Simulation summary

| Crystal | Case | Functional | Remark | Result |
|---|---|---|---|---|
| TiO2:La,P (rutile, 1 La_Ti + 1 P_Ti in 8 f.u.) | lowest-energy configuration found, zero stress, space group P1 | r²SCAN+rVV10 | not checked against measurements; the rutile cell is partly reconstructed | CN_eff(Ti) 4.9; largest deviation of Ti from its ideal lattice site 0.60 Å; average P bond length 1.541 Å; shortest P bond length 1.519 Å; CN_eff(P) 4; largest deviation of P from its ideal lattice site 0.97 Å |
| SrTiO3 (perovskite) with vacancy concentrations of 1/4 V_Ti and 2/4 V_O per formula unit | lowest-energy configuration found, zero stress, space group P1 | r²SCAN+rVV10 | not checked against measurements | CN_eff(Ti) 4.8; largest deviation of Ti from its ideal lattice site 0.31 Å; largest deviation of O from its ideal lattice site 0.57 Å |
| rutile-type TiO2 with 1 substitutional Mg on the Ti sublattice and 1 vacancy on the O sublattice per 8-formula-unit cell | (110) film, biaxial strain ε = 0%, minimum-energy configuration among those sampled, Cm space group | r²SCAN+rVV10 | not checked against measurements; for one orientation of the dopants | CN_eff(Ti) 5.4; largest deviation of Ti from its ideal lattice site 0.40 Å; largest deviation of O from its ideal lattice site 0.19 Å |
| rutile-structured TiO2 with P-for-Ti and N-for-O substitutions (1 and 1, respectively, per 8-f.u. supercell) | lowest-energy configuration found, zero stress, space group P1 | r²SCAN+rVV10 | not checked against measurements | CN_eff(Ti) 5.4; largest deviation of Ti from its ideal lattice site 0.36 Å; largest deviation of O from its ideal lattice site 0.48 Å; largest deviation of N from its ideal lattice site 0.39 Å |
| rutile TiO2 with 2 Al for Ti and 1 O vacancy in 8 formula units | lowest arrangement found, (110) film strained 50% of the way to the lattice of IrO2, space group Cm | r²SCAN+rVV10 | not checked against measurements | CN_eff(Ti) 5.3; largest deviation of Ti from its ideal lattice site 0.43 Å; largest deviation of O from its ideal lattice site 0.29 Å |
| RP Ba2TiO4 | (001) film at +2% biaxial strain, space group Cmcm | r²SCAN+rVV10 | not checked against measurements | CN_eff(Ti) 5.2; largest deviation of Ti from its ideal lattice site 0.10 Å; largest deviation of O from its ideal lattice site 0.11 Å |
| titanium-doped Hf0.5Zr0.5O2, antipolar orthorhombic phase (Pbca), dopant concentration 6.25% of cation sites | epitaxially strained to the (111) plane of the polar phase at +3% biaxial strain, in its own lowest-energy orientation, single Hf15Zr15Ti2O64 SQS | r²SCAN+rVV10 | - | CN_eff(Ti) 5.7; average bond length of Ti 2.039 Å; CN_eff(Hf) 6.8; average bond length of Hf 2.153 Å; CN_eff(Zr) 6.7; average bond length of Zr 2.166 Å |
| tetragonal (P42/nmc) Hf0.5Zr0.5O2 co-doped with 6.25 at.% Ge and 6.25 at.% Ti (cation basis) | σ = 0, single SQS configuration, Hf14Zr14Ge2Ti2O64 | r²SCAN+rVV10 | - | CN_eff(Ti) 5.4; average bond length of Ti 1.970 Å; CN_eff(O) 3.0; average bond length of O 2.082 Å |